Q: What does DFT (LDA) give for EuTiO3 [I4/mcm]?
A: The largest on-site spin moment is 6.454 Bohr magnetons.